With r2SCAN meta-GGA, we obtain for TiZr<sub>2</sub>O<sub>6</sub> in P4<sub>2</sub>/mnm, #136 a formation enthalpy of -3.5 eV per atom. With r2SCAN meta-GGA, we obtain for the (010) facet of TiGeSi in Cmcm, #63 an adsorption energy of intact H<sub>2</sub>O (r²SCAN) of -0.28 eV. With HSE06 hybrid DFT, we obtain for AgNd₃SiS₇ in P6₃ (remark: 4f levels left out) a calculated min. direct gap of 2.78 eV and a calculated band gap with SOC of 2.56 eV. With r2SCAN meta-GGA, we obtain for V4InGaC2 in P-6m2 a formation enthalpy of -0.5 eV per atom. Calculations on a neutral Y vacancy in YPtGa3 in I4mm with r2SCAN meta-GGA yield a net moment change per monovacancy (ΔM<sub>vac</sub>) of 0.00 Bohr magnetons. With r2SCAN+rVV10, we obtain for NbSiTe6 in C2/m a total magnetic moment per atom of 0.0 Bohr magnetons per atom. Calculations on TiMgN<sub>2</sub> in R-3m, #166 (pair: Mg Ti) with a learned potential, in random cells that it relaxed and DFT didn't yield an ordering energy from a machine-learning potential, with cells relaxed by the potential rather than by DFT of 44 meV/atom. With r2SCAN meta-GGA, we obtain for the (001) facet of Al<sub>3</sub>AgAs<sub>2</sub>Se<sub>2</sub> in P-4m2, #115 a surface energy σ of 0.3 J/m². With r2SCAN meta-GGA, we obtain for the (100) surface of Hf3TiC4 in Pm-3m a surface energy σ of 1.8 J/m². With r2SCAN meta-GGA, we obtain for the (121) facet of Ni<sub>5</sub>SrP<sub>2</sub> in Immm, #71 a work function Φ of 3.7 eV. Calculations on Al<sub>7</sub>Ta in Fm-3m, #225 with r2SCAN meta-GGA yield a volumetric mass density of 4.80 g cm⁻³, a formation energy ΔE<sub>cp</sub> relative to the most competing phases of 124 meV/atom, a crystal binding energy relative to isolated atoms of 4.20 eV per atom and an electronic density of states at the Fermi level N(E<sub>F</sub>) of 0.52 per eV per atom. Calculations on the (01-16) facet of Zr<sub>6</sub>N in P-3m1, #164 with r2SCAN meta-GGA (remark: perhaps lowered by a distortion) yield a surface energy σ of 1.8 J/m². Calculations on the (213) facet of Pt<sub>2</sub>FeTi in I4/mmm, #139 with r2SCAN meta-GGA yield a surface energy σ of 2.4 J/m². Calculations on TaNb7Si8O32 in I-42m with HSE06 hybrid DFT yield a calculated bandgap energy of 1.6 eV. Calculations on CoMnP in Pnma, #62 (double counting: fixed, kelvin: 600) with r2SCAN+DMFT at 600 K with a fixed double counting yield a spectral weight on magnetic ions normalised to the total at the poorer edge of the DMFT energy gap, assigned 0 if there is no gap or a broad band sets it of 0.00 %. Calculations on BeZn<sub>2</sub>Te<sub>3</sub> in Cc, #9 with HSE06 hybrid DFT yield a calculated min. direct gap of 2.89 eV and a calculated band gap with SOC of 2.51 eV. With r2SCAN+rVV10, we obtain for a neutral Bi vacancy in PbBi2S4 in Pnma (Bi-rich) a ΔE<sub>f</sub> of 3.0 eV. With r2SCAN meta-GGA, we obtain for ZrV3C in Pnma an elongation ratio of the Wulff shape of 1.12, an equilibrium crystal shape (ECS) flatness of 1.031, a largest {hkl} Wulff area fraction of 35 %, an area-weighted mean surface energy from the Wulff construction of 2.45 J/m², an E<sub>f</sub> of a 5 nm nanoparticle of -0.062 eV per atom and an ECS sphericity of 0.94. Calculations on YRb<sub>3</sub>F<sub>6</sub> in Fm-3m, #225 with HSE06 hybrid DFT yield a calculated bandgap energy of 7.9 eV. With r2SCAN+rVV10, we obtain for the (110) facet of In<sub>2</sub>AgI<sub>3</sub> in Pnma, #62 (remark: perhaps lowered by a distortion) a surface energy σ of 0.2 J/m². Calculations on Ta<sub>2</sub>Zr<sub>2</sub>C<sub>3</sub> in C2/m, #12 with r2SCAN meta-GGA yield a G-modulus of 150 GPa and a Young's modulus of 367 GPa. With HSE06 hybrid DFT, we obtain for WBe8Sn3Si4P16 in I-4 a calculated bandgap energy of 1.0 eV. Calculations on the (001) facet of In<sub>3</sub>Zr<sub>3</sub>Hf<sub>2</sub> in Immm, #71 with r2SCAN meta-GGA (remark: on the first side of (001), next to Zr) yield a kinetic barrier to dissociation of surface-bound NH<sub>3</sub> with the r2SCAN meta-GGA of 1.09 eV, a dissociative chemisorption energy of NH<sub>3</sub> with fragments on neighbouring sites at the r²SCAN level of -1.49 eV and a r²SCAN transition state energy for dissociative chemisorption of NH<sub>3</sub> of -0.083 eV. With r2SCAN+U, we obtain for V<sub>3</sub>HfO<sub>9</sub> in P2<sub>1</sub>/c, #14 a bulk modulus B<sub>0</sub> of 62 GPa.